Sr2CaRhO6 (P21/c) was studied in DFT (r2SCAN), where its quadrupole coupling size (Ca) equals 0.358 MHz, its highest NQR line (Ca) equals 0.073 MHz, its field gradient Vzz (Rh) equals 0.82 ×10²¹ V/m² and its field gradient's asymmetry (Rh) equals 0.86.

C20H12Cl4N2O2 (P-1) was studied in r2SCAN+rVV10, where its quadrupole coupling size (N) equals 3.44 MHz and its highest NQR line (N) equals 2.81 MHz.

Cu6MgOF11 (P1) was studied in r2SCAN+U, where its quadrupole coupling size (O) equals 1.62 MHz and its highest NQR line (O) equals 0.471 MHz.

Within DFT (r2SCAN), MgTaPt2 (Pmm2) is found to have a quadrupole coupling size (Ta) of 1009 MHz and a highest NQR line (Ta) of 216 MHz.

KBiTeO6 (P312) was studied in DFT (r2SCAN), where its quadrupole coupling size (Bi) equals 172 MHz, its highest NQR line (Bi) equals 28.6 MHz, its field gradient Vzz (Te) equals 3.11 ×10²¹ V/m², its field gradient's asymmetry (Te) equals 0.00, its field gradient Vzz (O) equals 11.2 ×10²¹ V/m² and its field gradient's asymmetry (O) equals 0.99.

C12H11CuIN3S2 (P-1) was studied in r2SCAN+rVV10, where its quadrupole coupling size (I) equals 505 MHz and its highest NQR line (I) equals 148 MHz.

NaTl2InCl4 (P2/m) was studied in r2SCAN+rVV10, where its quadrupole coupling size (In) equals 30.9 MHz and its highest NQR line (In) equals 4.98 MHz.

CaCuAu (P-6m2) was studied in DFT (r2SCAN), where its quadrupole coupling size (Cu) equals 26.6 MHz and its highest NQR line (Cu) equals 13.3 MHz.

Within DFT (r2SCAN), ZnIn8Bi2 (Immm) is found to have a quadrupole coupling size (Bi) of 165 MHz and a highest NQR line (Bi) of 25.2 MHz.

La2MgSi2 (P4/mbm) was studied in DFT (r2SCAN), where its quadrupole coupling size (Mg) equals 0.536 MHz, its highest NQR line (Mg) equals 0.161 MHz, its field gradient Vzz (Si) equals -3.07 ×10²¹ V/m² and its field gradient's asymmetry (Si) equals 0.46.

Within r2SCAN+rVV10, C9H11MnN9O2 (C2/c) is found to have a quadrupole coupling size (O) of 12.3 MHz and a highest NQR line (O) of 3.41 MHz.

CsLa(SeO3)2 (C2/c) was studied in DFT (r2SCAN), where its quadrupole coupling size (La) equals 42.6 MHz, its highest NQR line (La) equals 8.39 MHz, its field gradient Vzz (Se) equals -34.9 ×10²¹ V/m² and its field gradient's asymmetry (Se) equals 0.18.

RbTbZnTe3 (Cmcm) was studied in r2SCAN+rVV10, where its quadrupole coupling size (Zn) equals 8.05 MHz and its highest NQR line (Zn) equals 2.28 MHz.

CoMnFeS4 (P4122) was studied in DFT (r2SCAN), where its quadrupole coupling size (Mn) equals 4.42 MHz, its highest NQR line (Mn) equals 1.23 MHz, its field gradient Vzz (Fe) equals -3.70 ×10²¹ V/m² and its field gradient's asymmetry (Fe) equals 0.69.

Within DFT (r2SCAN), SrHfO3 (P4mm) is found to have a quadrupole coupling size (Hf) of 6.67 MHz and a highest NQR line (Hf) of 1.43 MHz.

Within DFT (r2SCAN), SrMg2InSn2 (P-3m1) is found to have a quadrupole coupling size (Mg) of 1.54 MHz, a highest NQR line (Mg) of 0.462 MHz, a field gradient Vzz (In) of 2.75 ×10²¹ V/m², a field gradient's asymmetry (In) of 0.00, a quadrupole coupling size (In) of 51.4 MHz and a highest NQR line (In) of 8.56 MHz.